compound	symmetry	system	method	remark	surface energy [J/m²]
TiCrIrZn	F-43m	(110) surface, 10.7 Å film	DFT-LDA	doubtful: it includes the strain energy of another functional's geometry	2.5
(110)-oriented CuAuSn surface	F-43m	6.4 Å slab	HSE06 hybrid DFT	doubtful: it includes the strain energy of another functional's geometry	0.8
Np2Pt2In	P4/mbm	(100) surface, 11.4 Å film	r2SCAN+SOC	doubtful: it includes the strain energy of another functional's geometry	1.4
(10-10)-oriented Ta2PtAl3 surface	P63/mmc	4.5 Å slab	EAM (force field)	-	1.3
AgCu6	Immm	(110) surface, 4.2 Å film	DFT-LDA	doubtful: it includes the strain energy of another functional's geometry	1.6
(001)-oriented NiZnAs surface	P4/nmm	11.0 Å slab	SevenNet-l3i5 (machine-learned potential)	-	0.4
La5CoAu2	Pbam	(100) surface, 9.0 Å film	r2SCAN+rVV10	-	0.8
(0001)-oriented Pd3Te2 surface	R32	7.9 Å slab	r2SCAN+rVV10	-	1.3
(010)-oriented Sc5TiAs6 surface	C2/m	5.7 Å slab	r2SCAN+SOC	doubtful: it includes the strain energy of another functional's geometry	1.5
(110)-oriented Y2PdGa surface	P4/mmm	7.4 Å slab	r2SCAN+SOC	-	1.2
(010)-oriented K2Ag2GeSe4 surface	Fddd	13.7 Å slab	SG4	doubtful: it includes the strain energy of another functional's geometry	0.2
(110)-oriented SrAg2Al2 surface	P4/nmm	8.8 Å slab	HSE06 hybrid DFT	doubtful: it includes the strain energy of another functional's geometry	0.9
Sc3Ir2Cu	P4/mmm	(110) surface, 8.9 Å film	r2SCAN meta-GGA	-	1.7
(110)-oriented ErPd2Sn surface	Fm-3m	9.4 Å slab	DFT (PBEsol)	-	1.0
(001)-oriented Na3LiWO5 surface	P-1	14.1 Å slab	HSE06 hybrid DFT	-	0.5
(110)-oriented MgTaRh2 surface	P4/mmm	4.3 Å slab	DFT (PBEsol)	-	1.9
SrZnO2	R-3m	(11-20) surface, 5.7 Å film	DFT (PBEsol)	-	0.6
(10-11)-oriented Hf3N2 surface	R-3c	4.6 Å slab	DFT-LDA	doubtful: it includes the strain energy of another functional's geometry	2.7
Ti5TaRu6	Immm	(001) surface, 6.5 Å film	r2SCAN+SOC	doubtful: it includes the strain energy of another functional's geometry	2.7
(010)-oriented ordered Cd0.2Hg0.8S surface	Cm	8.3 Å slab	r2SCAN meta-GGA	-	0.3
VNiGa	P-6m2	(11-20) surface, 10.1 Å film	DFT (PBEsol)	-	2.2
(001)-oriented TaNb2O6 surface	P42/mnm	8.7 Å slab	r2SCAN+D3(BJ)	-	1.5
(10-10)-oriented Mg2Cu3P surface	P63/mmc	8.6 Å slab	HSE06 hybrid DFT	doubtful: it includes the strain energy of another functional's geometry	1.0
AuCrTe2	R-3m	(11-20) surface, 7.9 Å film	PET-OMat-S (machine-learned potential)	-	0.4
Fe5Ir	Cmmm	(010) surface, 13.0 Å film	r2SCAN meta-GGA	-	2.6
(010)-oriented ordered Mg0.5Cd0.5S0.5Se0.5 surface	Pmc21	21.5 Å slab	DFT (PBEsol)	-	0.4
(110)-oriented ScTiIrNi surface	F-43m	10.9 Å slab	rMS-RPBEl	doubtful: it includes the strain energy of another functional's geometry	1.5
(10-10)-oriented AgIn surface	P6/mmm	13.1 Å slab	DFT (PBEsol)	-	0.6
(111)-oriented Pd6Ag2B surface	Fm-3m	4.6 Å slab	r2SCAN meta-GGA	-	1.3
K2OsO2Cl4	I4/mmm	(101) surface, 10.8 Å film	r2SCAN meta-GGA	-	0.1
(001)-oriented alpha-Mg2C3 surface	-	9.3 Å slab	DFT (PBEsol)	-	1.1
(001)-oriented WCr surface	Imma	4.3 Å slab	HSE06 hybrid DFT	doubtful: it includes the strain energy of another functional's geometry	3.5